Q: What does transition-state theory on HSE06-D3(BJ)//r²SCAN+rVV10 give for the reaction Ru(tmm)(CO)3 → Ru(tmm)(CO)2* + CO (Ru(tmm)(CO)3 = tricarbonyl(trimethylenemethane)ruthenium) on a-InGaZnO4 (6.9 OH/nm²) (in-plane cell area 1.16 nm², pressure of the gas 10 Pa) (remark: r2SCAN+rVV10 missed its lab check on sticking probabilities; one patch of a glass that a learned potential made; the slab has a lower form; with estimated vibrations)?
A: The Arrhenius activation energy of the reaction from the adsorbed state (250 °C) is 1.59 eV, the log10 of the rate constant of the reaction from the adsorbed state in s⁻¹ (250 °C) is -2.7, the log10 of the reverse rate constant in s⁻¹ (250 °C) is 8.2 and the log10 of the reaction probability per collision (250 °C) is -12.3.

Q: What does HSE06-D3//r²SCAN+rVV10 give for In(NMe2)3 adsorbed on hydroxylated α-Al2O3(0001), with 15.3 bridging OH per nm² (intact molecule, surface coverage 0.73 nm^-2) (remark: not checked against measurements; counts from the monomer, though the vapour can be largely dimers)?
A: The adsorption energy (negative if bound) is -2.48 eV.

Q: What does G₀W₀@r²SCAN + r²SCAN relaxation energies give for Mg on B's site in zinc-blende BP (space group F-43m) (remark: not converged with the cell's size; not checked against measurements)?
A: The transition level above valence band (0/-1) is 0.65 eV.

Task: estimate the DD-PBE0 on HSE06 geometries result for a substitutional Co impurity in diamond cubic silicon (space group Fd-3m, no. 227) (charge -2, spin 3/2, about Td symmetry, nucleus: Si with 4 Si at 2.35 to 2.36 Å, 7.71 Å from the atom with the most spin, mean of 12 alike) (remark: sensitive to the k-mesh).
Answer: net spin on the atom (in its Voronoi cell) 0.007 electrons

Task: estimate the r²SCAN+rVV10 result for a C atom (in C9H24HfN3; bonded to 3 H and C; one of 3 alike) of the adsorbed product of the step Hf(NEtMe)4 → Hf(NEtMe)3* + NEtMe* on bare wurtzite ZnO(10-10) (coverage 0.75 per nm²) (remark: the product may have lower forms).
Answer: bond length C-H 1.09 Å, bond length C-C 1.52 Å and height above the adsorbate-free surface's top heavy atom 4.0 Å

Q: What does PBEsol give for a single Mo adatom on Cu(100) with Ti in a quarter of its top layer (remark: the same calculation in r2SCAN+rVV10 missed its lab check on metal adatoms; the added element's arrangement is assumed; one such structure, met by chance)?
A: The adsorption energy from the free atom, once it has entered or rearranged the surface is -4.880 eV.

Q: What does optB88-vdW//rev-vdW-DF2 give for CCN(ads) → C2(ads) + N(ads) on Si-terminated Mo3Si(110) (remark: not checked against measurements)?
A: The reaction energy (each species adsorbed separately) is -0.05 eV.

Task: estimate the PBEsol result for Rh-vacancy-assisted migration of Rh-site Si in fcc rhodium (path: the lowest for long-range travel) (remark: this method missed its lab check).
Answer: migration volume (positive if pressure raises the barrier) 2.4 Å³, slope of the migration barrier with tensile biaxial strain in the (111) plane (minimum over orientations) -85 meV/%, slope of the migration barrier with tensile biaxial strain in the (111) plane (maximum over orientations) -1 meV/%, slope of the migration barrier with tensile strain under uniaxial stress along [100] (minimum over orientations) -90 meV/% and slope of the migration barrier with tensile strain under uniaxial stress along [100] (maximum over orientations) 19 meV/%

Task: estimate the PBE0-D3(BJ)//ωB97X-D3(BJ) result for the gas-phase dissociative ionization e⁻ + HfCl(OEt) → HfCl + OEt⁺ (rearranged) + 2 e⁻ (remark: not checked against measurements; the spin-orbit correction may lower a closed shell slightly too much).
Answer: thermochemical threshold energy at 0 K 11.56 eV

Q: What does HSE06 on r²SCAN+rVV10 geometries give for the Ruddlesden-Popper phase Ca3Hf2O7 ((001) film at 0% biaxial strain, space group Cmc21) (remark: not checked against measurements)?
A: The computed band gap is 6.16 eV.

Task: estimate the B3LYP-D4/C-PCM with no outer waters result for C6H7O7⁻(aq) (singlet, protonated at alcohol O and carboxyl O ×2; ligand, in any protonation state: citrate).
Answer: highest harmonic wavenumber 3696 cm-1

Task: estimate the transition-state theory on RPBE with r²SCAN+rVV10's prefactor result for an isolated Ta adatom at a close-packed step edge of Mo(110) (remark: the same calculation in r2SCAN+rVV10 missed its lab check on barriers; the prefactor is assumed, and may be tenfold off).
Answer: rate per path of descending the step by exchange (25 °C) 4.2 s⁻¹, rate per path of descending the step by exchange (100 °C) 870 s⁻¹, rate per path of descending the step by exchange (250 °C) 380000 s⁻¹ and rate per path of descending the step by exchange (400 °C) 1.1e+07 s⁻¹

Q: What does r²SCAN with semicore states give for an O atom (bonded to 1 In, 1 Ga and 2 Zn at 1.88 to 2.15 Å) in amorphous In-Ga-Zn oxide (In:Ga:Zn = 5:1:6) (defect-free, quenched sample 2) (remark: such values missed their lab check; a learned potential made the glass)?
A: The quadrupole coupling C_Q of ¹⁷O is 1.76 MHz.

Task: estimate the r2SCAN result for the C54 TiSi2(001) / 4 atomic planes of rock-salt TiN(001) / C54 TiSi2(001) junction (layer sequence from the bottom, lattice-matched with 5:12:5 surface cells, maximum strain of 3.9%, close-packed rows rotated 15° and 15°, each relative to the crystal below, lattice parameters a < b < c) (remark: an idealized interface).
Answer: net Bader charge per area of the lower TiSi2 -1.1 e/nm², net Bader charge per area of the TiN 2.2 e/nm² and net Bader charge per area of the upper TiSi2 -1.1 e/nm²

Q: What does HSE06 ΔSCF on r²SCAN+rVV10 geometries give for a surface O atom (bonded to Si, and to Mo of the adsorbate; accepting 2 H bonds from O; 0.4 Å below the adsorbate-free surface's top heavy atom) beside reacted Mo(NMe2)4 (turned into C8H25MoN4 (with H from the slab, on O)) on a-SiO2 (4.1 OH/nm²) (coverage = 0.69/nm2) (remark: its lab check passed, but had no case like this; one small patch, and a learned potential made the glass; the surface is metastable, as it has a lower form; other products may be lower)?
A: The core-level O 1s binding energy (from the vacuum level of the adsorbate-free surface, calibrated to one measured line) is 535.98 eV and the core-level O 1s binding-energy shift (relative to the substrate's own line) is -2.19 eV.

Task: estimate the r2SCAN result for Ga on In's site next to interstitial O in bixbyite In2O3 (space group Ia-3) (charge +2, on the In site with 6 O at 2.13 to 2.23 Å) (remark: such values missed their lab check, which had only other elements).
Answer: initial-state In 3d binding-energy shift from the perfect crystal (mean over 2 atoms 3.4 Å from the defect's centre) 0.97 eV, initial-state In 3d binding-energy shift from the perfect crystal (mean over 2 atoms 3.5 Å from the defect's centre) 0.61 eV, initial-state In 3d binding-energy shift from the perfect crystal (mean over 3 atoms 3.7 Å from the defect's centre) 0.71 eV and initial-state In 3d binding-energy shift from the perfect crystal (one atom 3.8 Å from the defect's centre) 0.68 eV

Q: What does ωB97M-V/SMD//B3LYP-D4 give for the aqueous cleavage of the Si-N bond of Si(OPO(OH)2)(OH)2-NHSiH3 (a cluster model of nitride in phosphoric acid) by F⁻ (3 extra explicit H2O, [etchant] = 1 M, associative pathway) (remark: this method missed its lab check)?
A: The Gibbs energy of the reactant complex relative to the separated reactants (25 °C) is -31.9 kJ/mol, the Gibbs energy of the first transition state relative to the separated reactants (Si-F forms and H transfer, 25 °C) is -4.9 kJ/mol, the Gibbs energy of the first intermediate relative to the separated reactants (adduct, 25 °C) is -38.7 kJ/mol, the Gibbs energy of the second transition state relative to the separated reactants (2 H transfers, 25 °C) is -0.8 kJ/mol, the Gibbs energy of the second intermediate relative to the separated reactants (adduct, 25 °C) is -43.5 kJ/mol and the Gibbs energy of the third transition state relative to the separated reactants (Si-N breaks, 25 °C) is -34.7 kJ/mol.

Task: estimate the r²SCAN-D4//ωB97X-D3(BJ) result for the gas-phase electron–Si(O)H(OH) collision process yielding the SiH(OH)⁺ fragment ion, a neutral O atom and 2 free electrons (remark: not checked against measurements).
Answer: thermochemical threshold energy at 0 K 14.93 eV

Task: estimate the PBE0-D3(BJ) on r²SCAN+rVV10 geometries result for the reaction Ti-O + H2O → Ti-OH + H-O of one molecule with one Ti-O bond in amorphous TiO2 (at one 1.92 Å bond picked as typical, with the attacked Ti bonded to 6 O, and the leaving O to 3 Ti at angles of 97° and 155° to the bond) (remark: a learned potential made the glass; the attacked bond doesn't fully break; a higher saddle may lie on the way).
Answer: computed gap of the cell at Γ (at the transition state) 4.94 eV

Task: estimate the r²SCAN+rVV10 result for (Be, Ti)-codoped w-AlN with Be on 12.5% and Ti on 12.5% of cation sites (zero external stress, random alloy modelled by one Al36Be6Ti6N48 SQS).
Answer: density 3.348 g/cm³, effective polar phonon frequency (perpendicular to c) 633 cm-1 and effective polar phonon frequency (along c) 530 cm-1

Q: What does ωB97M-V/SMD//B3LYP-D4 with 12 explicit outer waters give for the dissociation of aqueous [Al(H3SiO4)(H2O)5]²⁺ into [Al(H3SiO4)(OH)(H2O)4]⁺ and H⁺ (ligand, in any protonation state: silicate) (remark: this method missed its lab check; the method's mean absolute error on like measurements is 1.6 log units)?
A: The pKa at 25 °C is 5.1 and the standard Gibbs energy of reaction at 25 °C is 29.0 kJ/mol.

Q: What does HSE06//r²SCAN+rVV10 give for the reaction H(g) → H(surface) on 2D MoS2 (one monolayer thick) after uptake of 1.4 H atoms per nm² (cell area 1.40 nm²) (remark: not checked against measurements)?
A: The mean reaction energy (from zero up to this coverage) is -0.74 eV.

Q: What does r²SCAN+rVV10 with PBEsol's Born charges and ε∞ give for oxygen-deficient Al-doped rutile TiO2 (2 Ti-site Al and 1 O vacancy in 8 f.u.) (lowest arrangement found, (101) film strained 50% of the way to the lattice of RuO2, space group P1, the ideal rutile cell's axes, single domain at 0 K and fixed strain) (remark: this method missed its lab check; undoped rutile TiO2 comes out much too soft)?
A: The lowest principal static permittivity is 28.0, the middle principal static permittivity is 31.3 and the highest principal static permittivity is 67.7.

Task: estimate the r²SCAN+rVV10 result for Cu/1H-MoSe2 free-standing monolayer with one Se2 double vacancy, both Se atoms of a column removed (one Cu atom) (remark: this method missed its lab check).
Answer: binding energy (at its deepest site, against the free atom, positive if bound) 3.11 eV, energy relative to the free atom (at the transition state for passing through) -1.10 eV, energy relative to bulk Cu (at its deepest site) 1.03 eV, energy relative to bulk Cu (at the transition state for passing through) 3.03 eV, energy relative to an adatom on the pristine sheet (at its deepest site) -1.49 eV and energy relative to an adatom on the pristine sheet (at the transition state for passing through) 0.52 eV

Q: What does HSE06 on r²SCAN geometries (VASP) give for Sb vacancy at the intrinsic (111) stacking fault of indium antimonide (InSb) (space group F-43m, no. 216) (in the q = +1 charge state) (remark: not checked against measurements; the reference site may not be converged; uncertain by about 0.005 eV from the potential step across the fault)?
A: The segregation energy (on the site nearest the fault plane, negative if bound, from the side of the polar fault on which the guest's energy is lower) is -0.051 eV.

Q: What does HSE06-D3(BJ)//r²SCAN+rVV10 give for the reaction H(g) + CH3* → CH2* + H2(g) (abstraction by a radical) at a surface C atom on otherwise H-saturated 4H-SiC(000-1) (neighbouring C atom carrying H, lateral cell area 0.98 nm²) (remark: r2SCAN+rVV10 missed its lab check on barriers)?
A: The activation barrier (from the adsorbed state) is 0.21 eV, the transition-state energy (relative to the separated reactants) is 0.17 eV, the reverse barrier (from the adsorbed products) is 0.49 eV and the overall barrier (largest rise from any state to a later one, desorption included) is 0.21 eV.

Task: estimate the r²SCAN on HSE06 geometries result for an As atom occupying a Hf lattice site in monoclinic hafnium oxide (space group P21/c, no. 14) (charge 0, spin 1/2, about C1 symmetry, nucleus: Hf with 7 O at 2.03 to 2.24 Å, 3.69 Å from the atom with the most spin) (remark: this charge is never the stable one).
Answer: net spin on the atom (in its Voronoi cell) 0.007 electrons

Q: What does rev-vdW-DF2//r²SCAN+rVV10 give for the reaction MoCl4* + H2 → MoHCl3* + HCl on β-Si3N4(0001) with 6.0 OH and 6.0 NH per nm², carrying the product of O-H* + MoCl5 → O-MoCl4* + HCl (supercell area of 1.50 nm²) (remark: not checked against measurements; the precursor's own reaction is doubtful; the slab has a lower form)?
A: The activation barrier (from the adsorbed state) is 1.03 eV, the transition-state energy (relative to the separated reactants) is 1.00 eV, the reaction energy (from the separated reactants to the adsorbed products) is 0.67 eV, the reaction energy (from the separated reactants to the separated products) is 0.99 eV and the desorption energy of the gaseous product is 0.32 eV.

Q: What does r²SCAN+rVV10 with HSE06 band edges give for an interstitial Ar atom in zinc-blende indium phosphide (under the most favourable growth conditions for the dopant, Δμ_Ar = 0 eV relative to the elemental phase) (remark: a lower state may be missing; not checked against measurements)?
A: The formation energy with Fermi level at valence band top (charge 0) is 3.72 eV and the formation energy with Fermi level in mid gap is 3.72 eV.

Task: estimate the HSE06 on r²SCAN geometries result for a Ga atom (bonded to 4 O; 2.83 Å from the defect) at an O vacancy (charge +2; the missing O was bonded to 3 Ga; nearest metals Ga at 2.5 Å, Ga at 2.6 Å, Ga at 2.8 Å, Zn at 3.5 Å and Ga at 3.6 Å) in amorphous In-Ga-Zn oxide (In:Ga:Zn = 1:2:1) (remark: such values missed their lab check; a learned potential made the glass; includes a lasting rearrangement of the glass).
Answer: quadrupole coupling C_Q of ⁷¹Ga 34.6 MHz

Task: estimate the scalar-relativistic CCSD(T) result for an isolated pair of neutral Si and Ir atoms (lowest electronic state found, relative to the separate atoms) (remark: not checked against measurements; lacks spin-orbit coupling, which matters here).
Answer: interaction energy (1.5 Å apart) 6.613 eV, interaction energy (1.6 Å apart) 1.819 eV, interaction energy (1.8 Å apart) -3.228 eV and interaction energy (2 Å apart) -4.781 eV

Task: estimate the RPBE + transition-state theory with r²SCAN vibrations result for V_PdV_Si in palladium monosilicide (PdSi) (space group Pnma, no. 62) (remark: the same calculation in r2SCAN missed its lab check on diffusion in compounds; a lower path may exist).
Answer: log10 of the defect's own diffusion coefficient in cm²/s at 300 °C (along a) -9.3